First-principles data

Within PET-OMAD-S (machine-learned potential), BaGa₂S₂Se₂ (Cccm) is found to have a mean atomic volume of 26.8 Å3/atom.